TPSS predicts that Zn2OSe [P4/nmm] (remark: doubtful: it includes the strain energy of another functional's geometry) has an enthalpy of formation of -0.87 eV/atom.
rev-vdW-DF2 predicts that monoclinic Pd2SiS6 [No. 12] has an enthalpy of formation of -0.47 eV/atom.